Computed values

## ScIn2AlN4 (space group R-3m), neutral missing In atom (VIn), supercell of 32 atoms
GGA-PBEsol results
remark: doubtful: the moment doesn't fit the electron count, so bands are partly filled on this k-mesh
total spin moment ms of the cell: 1.68 Bohr magnetons
max. atomic spin moment ms: 0.157 Bohr magnetons

## Nb2AlC MAX phase (space group P63/mmc)
PBEsol+DMFT results
long-time d-shell moment in the paramagnet (maximum over sites): 0.063 Bohr magnetons
highest instantaneous on-site magnetic moment of the d electrons: 1.695 Bohr magnetons

## TlNiGaF6 (space group P312), neutral Tl interstitial (Tl_i), supercell of 27 atoms
GGA-PBEsol results
total spin moment ms of the cell: 5 Bohr magnetons
max. atomic spin moment ms: 1.511 Bohr magnetons

## GeI2 (space group P63mc), two-dimensional (2D) nanosheet, 2L
r2SCAN+rVV10 results
electron effective mass: 0.23 m_e

## NiSbTe (space group P213)
GGA-PBEsol results
frequency of the lowest Γ-point optical mode (negative values denote imaginary frequencies): 72.23 1/cm

## Co3Ga2Al2 (space group R-3m), (0001) face, 6.4 Å thin film
LDA results
DOS within ~0.2 eV of EF: 0.668 states/eV per atom

## CsCrSe2 (space group R-3m), substitutional P on the Se site (PSe), 1 out of 14
PBEsol+DMFT results
long-time d-shell moment in the paramagnet (maximum over sites): 3.325 Bohr magnetons
highest instantaneous on-site magnetic moment of the d electrons: 3.516 Bohr magnetons

## PbO2 (space group Pnnm), (1 0 0) face, 12.5 Å thin film
HSE results
valence band maximum below the vacuum level: 8.54 eV

## Al2PBi (space group I-42d), substitutional C on the P site (CP), 1 out of 8
GGA-PBEsol results
ΔE_sub: 1.99 eV

## Sr2Fe2OSe2F2 (space group I4/mmm), (1 0 0) face, 8.0 Å thin film
HSEsol results
remark: doubtful: the run may have ended in a false, metastable or unconverged electronic or spin state
DOS within ~0.2 eV of EF: 0.108 states/eV per atom
spin polarisation of the electronic states near the Fermi level: 50.20 %
max. atomic spin moment ms: 3.370 Bohr magnetons

## TiNb5 (space group C2/m), substitutional W on the Ti site (WTi), 1 out of 4
r²SCAN results
DOS within ~0.4 eV of EF: 1.356 states/eV per atom

## WRh (space group P4/mmm), (1 1 0) face, 7.7 Å thin film
GGA-PBEsol results
surface formation energy: 3.45 J m-2

## MgPb2S2Se (space group I4/mmm), neutral missing Mg atom (VMg), 30-atom cell, chemical potentials of the pure elements
LAK results
remark: doubtful: it includes the strain energy of another functional's geometry
formation enthalpy: 4.04 eV

## Ta5NbC6 (space group P-3m1), neutral missing C atom (VC) (site 2 of 3), supercell of 48 atoms
r²SCAN results
mean outward displacement of first-shell atoms from the defect site: 0.033 angstrom
maximum host-atom displacement Δr_max: 0.046 angstrom

## CaYAu2Ga4 (space group Amm2), substitutional Zr on the Ca site (ZrCa), 1 out of 4
PET-OMAD-S (machine-learned potential) results
ΔE_sub: 0.44 eV

## Rb2MnCl6 (space group Fm-3m)
HSE results
calculated largest spacing between adjacent energy levels near the Fermi level: 1.999 eV
calculated HOMO-LUMO energy gap ΔEHL: 1.999 eV
max. atomic spin moment ms: 3.299 Bohr magnetons